## orthorhombic Ca3Mo2O7 (No. 36)
r2SCAN, for one domain at 0 K results
size of the longitudinal piezoelectric coefficient d along c: 5.0 pC/N